Computed values

compound & space group & system & functional & result \\
\hline
ordered In₀.₇₅Ga₀.₂₅Se₀.₂₅S₀.₇₅ & Pm, #6 & -3% biaxial (001) strain at constant perpendicular cell length & DFT-r2SCAN & strain energy 9.395 meV per atom; half-trace of the in-plane stress tensor (compression negative) -2.195 GPa \\
MgCu4Sn & F-43m & -1% biaxial strain in the (001) plane & PET-OMAD-S (machine-learned potential) & strain energy 1.512 meV per atom; half-trace of the in-plane stress tensor (compression negative) -1.736 GPa \\
In3Al2P3As2 & Imm2 & +2% biaxial strain in the (001) plane, other dimensions held & DFT-r2SCAN & strain energy 9.438 meV per atom; half-trace of the in-plane stress tensor (compression negative) 2.954 GPa \\
C40 vanadium disilicide & - & uniaxial [112̄0] strain of +2.4%, laterally clamped & CHGNet 0.3.0 (machine-learned potential) & strain energy 4.272 meV per atom; stress along the uniaxial loading direction (positive for tension) 4.303 GPa \\
W₂AlC & P6₃/mmc, #194 & -2.25% biaxial (101̄0) strain at constant perpendicular cell length & PET-MAD-S 1.6 (machine-learned potential) & strain energy 22.46 meV per atom; half-trace of the in-plane stress tensor (compression negative) -12.56 GPa \\
TaSi₂C₃ & P3m1, #156 & uniaxial [0001] strain of +2%, laterally clamped & MACE-MPA-0 (machine-learned potential) & strain energy 5.434 meV per atom; stress along the uniaxial loading direction (positive for tension) 7.346 GPa \\
AgZnPO₄ (silver zinc phosphate) & I4̄, #82 & (001) plane strained biaxially by -1.6% & PBEsol+U & strain energy 1.166 meV per atom; half-trace of the in-plane stress tensor (compression negative) -0.814 GPa \\
MgTe (magnesium telluride) & F4̄3m, #216 & uniaxial [001] strain of +2%, laterally clamped & DFT (LDA) & strain energy 1.966 meV per atom; stress along the uniaxial loading direction (positive for tension) 0.947 GPa \\
ZnMoO₄ (zinc molybdate) & P2/c, #13 & (100) plane strained biaxially by -4.5% & PET-OMat-S (machine-learned potential) & strain energy 33.73 meV per atom; half-trace of the in-plane stress tensor (compression negative) -11.01 GPa \\
Ga2NP & P3m1 & +2.4% biaxial strain in the (10-10) plane, other dimensions held & PET-OMat-S (machine-learned potential) & strain energy 13.54 meV per atom; half-trace of the in-plane stress tensor (compression negative) 5.316 GPa \\
ordered Ga₀.₅Al₀.₅N & I4̄2d, #122 & (100) plane strained biaxially by +2.4% & DFT-r2SCAN & strain energy 10.37 meV per atom; half-trace of the in-plane stress tensor (compression negative) 6.277 GPa \\
InBiO4 & P2/c & +3% biaxial strain in the (001) plane & DFT (LDA) & strain energy 15.79 meV per atom; half-trace of the in-plane stress tensor (compression negative) 6.202 GPa \\
BaHgSe₂ & Amm2, #38 & uniaxially strained by +2% along [100] & PET-MAD-S 1.6 (machine-learned potential) & strain energy 1.830 meV per atom; stress along the uniaxial loading direction (positive for tension) 0.938 GPa \\
AcHgO₆I & P312, #149 & (101̄0) plane strained biaxially by +3% & DFT-r2SCAN & strain energy 9.844 meV per atom; half-trace of the in-plane stress tensor (compression negative) 3.296 GPa \\
PbCdSn₂Se₄ & P2/m, #10 & +1.6% biaxial (001) strain at constant perpendicular cell length & DFT (LDA) & strain energy 5.325 meV per atom; half-trace of the in-plane stress tensor (compression negative) 2.050 GPa \\
two-layer pseudowollastonite (CaSiO3) & C2/c & -1.2% uniaxial strain along [001] & DFT-PBEsol & strain energy 0.670 meV per atom; stress along the uniaxial loading direction (positive for tension) -1.348 GPa \\